DFT results

## Ba₃In₂(PO₄)₄(100) slab (P2₁/c), terminated by O (out of PO), with O, P (out of PO) and O beneath, from the bulk band edges
DFT-HSE06 results
IP: 9.84 eV

## KCuAlF₆(001) slab (Pnma), terminated by 2 F, with F beneath, from the bulk band edges
DFT-HSE06 results
IP: 9.48 eV

## Rb₂NaCoF₆(001) slab (Immm), F-terminated, with 2 Rb beneath, from the bulk band edges
r2SCAN+U results
IP: 6.50 eV

## La₂AgBiS₅(101) slab (Pnma), terminated by 2 S, with S beneath, from the bulk band edges
DFT-r2SCAN results
IP: 5.97 eV

## BaPuO3 (Pnma), (010) surface, ending in BaO over O, from the bulk band edges
DFT-HSE06 results
IP: 3.37 eV

## rubidium tetrathiomolybdate (Rb₂MoS₄) (Pnma), (101) face, terminated by 2 S, with Rb beneath, from the bulk band edges
r2SCAN+rVV10 results
IP: 5.63 eV

## RuGa₃(111) slab (P4₂/mnm), terminated by half a layer of Ga, with Ga beneath, from the bulk band edges
DFT-r2SCAN results
IP: 4.58 eV

## Sr₂CuO₂(CO₃) (I4/m), (101) face, O-terminated, with 2 Sr, O and O₃C beneath, from the bulk band edges
DFT-r2SCAN results
IP: 3.39 eV

## barium metatantalate (BaTa₂O₆) (Pbam), (110) face, terminated by half a layer of Ba, with O beneath, from the bulk band edges
DFT-r2SCAN results
IP: 4.67 eV

## CuAu-ordered Ga₂SbAs(112) slab, Ga₂SbAs-terminated, with Ga₂SbAs beneath, from the bulk band edges
r2SCAN+rVV10 results
IP: 4.75 eV

## BaYAgO₃(101̄) slab (P2₁/m), O-terminated, with YO beneath, from the bulk band edges
DFT-HSE06 results
IP: 4.70 eV

## C₁₂H₈Cl₂CoN₄S₂(001) slab (P1̄), Cl-terminated, with Cl, H and C beneath, from the bulk band edges
DFT-HSE06 results
IP: 5.21 eV